Task: estimate the DFT (r2SCAN) result for Na₂Sr₂Tl (No. 139).
Answer: Tl 6s electron count per atom (filled states) 1.8, band center ε_6s − EF of occupied Tl states -6.58 eV, Tl 6p electron count per atom (filled states) 3.0 and band center ε_6p − EF of occupied Tl states -1.19 eV

Task: estimate the DFT (r2SCAN) result for Ca₈IrSn₂ (No. 12).
Answer: Ir 5d electron count per atom (filled states) 8.8, band center ε_5d − EF of occupied Ir states -1.82 eV, Sn 5s electron count per atom (filled states) 1.7, band center ε_5s − EF of occupied Sn states -7.20 eV, Sn 5p electron count per atom (filled states) 4.5 and band center ε_5p − EF of occupied Sn states -1.76 eV

Q: What does DFT (r2SCAN) give for ScHf₄C₃N₂ (No. 166)?
A: The N 2p electron count per atom (filled states) is 4.2 and the band center ε_2p − EF of occupied N states is -4.48 eV.

Task: estimate the DFT (r2SCAN) result for Pd4Pt4In (I4/mmm).
Answer: In 5p electron count per atom (filled states) 2.0 and band center ε_5p − EF of occupied In states -4.00 eV

Task: estimate the r²SCAN+rVV10 result for Sn₂GeI₆ (No. 162).
Answer: I 5p electron count per atom (filled states) 5.2 and centre of gravity of the occupied I 5p states with respect to the top of the valence band -2.19 eV

Q: What does DFT (r2SCAN) give for La₂AuGe (No. 11)?
A: The Ge 4s electron count per atom (filled states) is 1.4, the band center ε_4s − EF of occupied Ge states is -8.10 eV, the Ge 4p electron count per atom (filled states) is 3.1 and the band center ε_4p − EF of occupied Ge states is -1.76 eV.

Task: estimate the r²SCAN+rVV10 result for C₂H₁₀CeCl₃O₃ (No. 2).
Answer: Ce 5d electron count per atom (filled states) 1.2, centre of gravity of the occupied Ce 5d states with respect to the top of the valence band -4.75 eV, Ce 4f electron count per atom (filled states) 1.2, centre of gravity of the occupied Ce 4f states with respect to the top of the valence band -0.30 eV, H 1s electron count per atom (filled states) 0.5 and centre of gravity of the occupied H 1s states with respect to the top of the valence band -6.74 eV

Task: estimate the r²SCAN+rVV10 result for C₁₆H₁₅N₃O₂S (No. 2).
Answer: N 2p electron count per atom (filled states) 3.5, centre of gravity of the occupied N 2p states with respect to the top of the valence band -4.35 eV, S 3p electron count per atom (filled states) 1.6 and centre of gravity of the occupied S 3p states with respect to the top of the valence band -7.64 eV

Q: What does r²SCAN+rVV10 give for (NH₄)₄(H₆TeO₆)₂(P₄O₁₂)·2H₂O (No. 2)?
A: The N 2p electron count per atom (filled states) is 4.2, the centre of gravity of the occupied N 2p states with respect to the top of the valence band is -5.98 eV, the H 1s electron count per atom (filled states) is 0.4, the centre of gravity of the occupied H 1s states with respect to the top of the valence band is -6.05 eV, the P 3p electron count per atom (filled states) is 1.2 and the centre of gravity of the occupied P 3p states with respect to the top of the valence band is -5.25 eV.

Q: What does DFT (r2SCAN) give for Ba₃Zn₄Si₂ (No. 12)?
A: The Ba 5p electron count per atom (filled states) is 6.0, the band center ε_5p − EF of occupied Ba states is -13.80 eV, the Zn 3d electron count per atom (filled states) is 10, the band center ε_3d − EF of occupied Zn states is -7.33 eV, the Si 3p electron count per atom (filled states) is 4.2 and the band center ε_3p − EF of occupied Si states is -1.85 eV.

Task: estimate the DFT (r2SCAN) result for TiVGa (No. 129).
Answer: Ga 4p electron count per atom (filled states) 2.5 and band center ε_4p − EF of occupied Ga states -2.95 eV

Task: estimate the r²SCAN+U result for Sr₅Cr₃O₁₂Cl (No. 173).
Answer: Cr 3d electron count per atom (filled states) 3.9, centre of gravity of the occupied Cr 3d states with respect to the top of the valence band -4.99 eV, Cl 3p electron count per atom (filled states) 5.7, centre of gravity of the occupied Cl 3p states with respect to the top of the valence band -3.95 eV, O 2p electron count per atom (filled states) 5.0 and centre of gravity of the occupied O 2p states with respect to the top of the valence band -3.97 eV

Q: What does DFT (r2SCAN) give for CuCrSnS4 (Imma)?
A: The Cu 3d electron count per atom (filled states) is 9.7, the centre of gravity of the occupied Cu 3d states with respect to the top of the valence band is -1.65 eV, the Cr 3d electron count per atom (filled states) is 4.7, the centre of gravity of the occupied Cr 3d states with respect to the top of the valence band is -2.43 eV, the Sn 5s electron count per atom (filled states) is 1.2 and the centre of gravity of the occupied Sn 5s states with respect to the top of the valence band is -8.33 eV.

Task: estimate the DFT (r2SCAN) result for silver pyrosilicate (No. 4).
Answer: Ag 4d electron count per atom (filled states) 9.8, centre of gravity of the occupied Ag 4d states with respect to the top of the valence band -2.73 eV, Si 3p electron count per atom (filled states) 0.9, centre of gravity of the occupied Si 3p states with respect to the top of the valence band -5.50 eV, O 2p electron count per atom (filled states) 5.1 and centre of gravity of the occupied O 2p states with respect to the top of the valence band -4.06 eV

Task: estimate the DFT (r2SCAN) result for Ba₃BiPd₂O₉ (No. 15).
Answer: Pd 4d electron count per atom (filled states) 7.9, band center ε_4d − EF of occupied Pd states -4.01 eV, O 2p electron count per atom (filled states) 5.1 and band center ε_2p − EF of occupied O states -2.91 eV

Task: estimate the DFT (r2SCAN) result for HfTcPtAl (No. 216).
Answer: Al 3p electron count per atom (filled states) 2.3 and centre of gravity of the occupied Al 3p states with respect to the top of the valence band -3.98 eV

Task: estimate the DFT (r2SCAN) result for PbGe4O9 (P321).
Answer: Pb 6s electron count per atom (filled states) 1.9, centre of gravity of the occupied Pb 6s states with respect to the top of the valence band -5.04 eV, Pb 6p electron count per atom (filled states) 0.7, centre of gravity of the occupied Pb 6p states with respect to the top of the valence band -2.57 eV, Ge 4s electron count per atom (filled states) 0.6 and centre of gravity of the occupied Ge 4s states with respect to the top of the valence band -7.20 eV

Q: What does DFT (r2SCAN) give for Ni₃PtGa₂ (No. 65)?
A: The Ni 3d electron count per atom (filled states) is 8.9, the band center ε_3d − EF of occupied Ni states is -1.81 eV, the Pt 5d electron count per atom (filled states) is 9.0, the band center ε_5d − EF of occupied Pt states is -3.83 eV, the Ga 4s electron count per atom (filled states) is 1.2 and the band center ε_4s − EF of occupied Ga states is -7.57 eV.

Task: estimate the r²SCAN+rVV10 result for Au₅Si₂Te₇ (No. 5).
Answer: Au 5d electron count per atom (filled states) 9.7, band center ε_5d − EF of occupied Au states -4.13 eV, Si 3p electron count per atom (filled states) 2.5, Te 5s electron count per atom (filled states) 1.8, band center ε_5s − EF of occupied Te states -11.88 eV and Te 5p electron count per atom (filled states) 4.3

Q: What does DFT (r2SCAN) give for Ba3Pt2Ga4 (C2/m)?
A: The Ba 5p electron count per atom (filled states) is 5.9, the band center ε_5p − EF of occupied Ba states is -13.78 eV, the Pt 5d electron count per atom (filled states) is 9.1, the band center ε_5d − EF of occupied Pt states is -3.16 eV, the Ga 4s electron count per atom (filled states) is 1.4 and the band center ε_4s − EF of occupied Ga states is -6.09 eV.

Q: What does DFT (r2SCAN) give for ScMnRuAl (No. 216)?
A: The Al 3p electron count per atom (filled states) is 2.5 and the centre of gravity of the occupied Al 3p states with respect to the top of the valence band is -3.19 eV.

Q: What does DFT (r2SCAN) give for Ga₁₄AlSn (No. 123)?
A: The Sn 5s electron count per atom (filled states) is 1.4, the band center ε_5s − EF of occupied Sn states is -6.58 eV, the Sn 5p electron count per atom (filled states) is 2.2 and the band center ε_5p − EF of occupied Sn states is -4.20 eV.

Task: estimate the DFT (r2SCAN) result for SrIr2GeAs (I4mm).
Answer: Ir 5d electron count per atom (filled states) 8.1, band center ε_5d − EF of occupied Ir states -3.45 eV, Ge 4s electron count per atom (filled states) 1.6, band center ε_4s − EF of occupied Ge states -9.27 eV, Ge 4p electron count per atom (filled states) 3.0 and band center ε_4p − EF of occupied Ge states -4.00 eV

Q: What does DFT (r2SCAN) give for Sc4CoIr2Zn (R-3m)?
A: The Zn 3d electron count per atom (filled states) is 9.9 and the band center ε_3d − EF of occupied Zn states is -7.49 eV.